Computed values

When Mn2GeRuO6 (space group R3, No. 146) (start: HSE06) is calculated with spin-polarised G₀W₀@HSE06, the onset of empty d states above E_C in HSE06-based G0W0 is 0.00 eV. When Rb2CaH4 (rubidium calcium hydride) (space group I4/mmm, No. 139) is calculated with r2SCAN, the theoretical min. direct gap is 3.79 eV. When LiLa2SbN4 (space group I-4, No. 82) is calculated with r²SCAN+rVV10, the mass per unit volume is 6.22 g/cc, the energy relative to the most stable decomposition products is 205 meV per atom and the cohesive energy of the solid is 4.77 eV per atom. We ran r2SCAN on ScB3O6 (space group P63/m) and found that its ε_elec from r2SCAN is 2.54. When beta-Nb2N is calculated with r²SCAN+rVV10, the average volume per atom is 13 Å3/atom. When Ni2MnF6 (nickel manganese fluoride) (space group P42/mnm, No. 136) is calculated with PBE+U, the average volume per atom is 13 Å3/atom. We ran r²SCAN+U on CoFe3O6 (cobalt iron oxide) (space group Cm, No. 8) and found that its largest local moment is 3.90 μB and its energy by which FM order is favored over the best competing order is -270.6 meV per magnetic atom. We ran r²SCAN+U on MnFe(PO4)2 (space group Pmc21, No. 26) and found that its formation energy per atom is -2.3 eV per atom. When Hf2Nb3C3Te4 (space group P3m1, No. 156) is calculated with PBE, the mass per unit volume is 7.85 g/cc, the energy relative to the most stable decomposition products is 55 meV per atom, the cohesive energy of the solid is 6.23 eV per atom and the N(E_F) is 0.24 per eV per atom. We ran r²SCAN+U on CaMnTeO6 (space group P312, No. 149) and found that its mass per unit volume is 4.74 g/cc and its energy relative to the most stable decomposition products is -67 meV per atom. We ran r²SCAN+D4 on C2N2S (space group Cmce, No. 64) and found that its formation energy per atom is 0.7 eV per atom. When Na2Cu2Mn3O10 (sodium copper manganese oxide) (space group C2/m, No. 12) is calculated with r²SCAN+U, the average volume per atom is 12 Å3/atom. When CsAl3F10 (space group Immm) is calculated with r²SCAN+rVV10, the average volume per atom is 13 Å3/atom. When Sc2NiPtP2 (scandium nickel platinum phosphide) (space group P21/m, No. 11) is calculated with r2SCAN, the formation energy per atom is -1.3 eV per atom. We ran HSE06 on RbCdBrCl2 (space group Imma, No. 74) and found that its theoretical min. direct gap is 2.97 eV. When Zr2Tl (space group I4/mcm) is calculated with r2SCAN, the net spin moment is 0.0 μ_B/atom.